Computed values

According to r2SCAN, W4Si3Ge5 in Imm2 (at 5 GPa) has a longest distance from Ge to its first shell of neighbours of 2.725 Å and a change in volume of -2.295 %.